Calculated properties

According to hybrid DFT (HSE06), Zr3Pt2NiGe3 (space group P3m1) has an electron band mass of 0.90 m₀.

According to DFT (PBEsol), Ni4CuAl3 (space group Pmmm) (remark: doubtful: it relaxed to a cell whose proportions differ from the given one's by over 8%) has a formation energy from the elements of -0.52 eV/atom.

At the DFT (r2SCAN) level, F6 K1 P1 (space group R-3) (+5.4% shear deformation between [0001] and [11-20]) shows a computed minimum direct band gap of 8.595 eV.

When unstrained Cl3 Cs1 V1 (CsNiCl3 type, P63/mmc) is measured, the ordered moment is 1.9 μB (single crystal, for V, extrapolated to 0 K). According to M06-SX, Cl3 Cs1 V1 (space group P6_3/mmc) (under biaxial strain of +1.5% in the (0001) plane) (remark: doubtful: the run may have ended in a false, metastable or unconverged electronic or spin state) has a highest spin moment of any atom of 2.283 μB.

According to DFT (PBEsol), CoPdNi (space group Imm2) (+1.6% biaxial strain in the (001) plane, other dimensions held) has an electronic DOS in a window of about ±0.2 eV centered on the Fermi energy of 0.979 states/eV per atom, a mean magnitude of the group velocity on the Fermi surface of 3.057 10⁵ m/s, a spin polarization near E_F of -70.02 %, a highest spin moment of any atom of 1.887 μB, a magnetocrystalline anisotropy energy (MAE, easy axis positive) of 0.012 meV per atom and a MAE density (easy axis if positive) of 0.159 MJ/m³.

At the DFT (PBEsol) level, Hg3 Mg2 Te5 (space group I-4m2) shows a theoretical density of 6.272 g/cm^3, an avg. NN distance r_NN of 2.800 Å, a cell parameter a of 4.614 Å, a unit-cell parameter c of 32.05 Å and a mean distance between the magnesium site and the 4 closest atoms of 2.787 Å.

According to hybrid DFT (HSE06), Hg1 Mg1 Se6 Te4 Zn8 (space group C2) has a computed energy band gap of 1.70 eV.

At the SevenNet-l3i5 (machine-learned potential) level, Rh2CuAl3 (space group P4/mmm) shows a bulk elastic modulus of 170 GPa.

At the MACE-MPA-0 (machine-learned potential) level, K2BaIrO4 (space group I-4m2) shows a V/N of 18.2 Å3/atom.

At the DFT (PBEsol) level, K4 O4 Th1 (space group C2/m) (remark: without LO-TO splitting) shows a highest optical phonon frequency at Γ of 497 cm⁻¹.

According to TM, Al6 As1 N1 P4 (space group P3m1) has an electron band mass of 0.23 m₀.

According to MACE-MPA-0 (machine-learned potential), Mg5HgO6 (space group C2/m) (remark: without LO-TO splitting) has a highest optical phonon frequency at Γ of 552 cm⁻¹.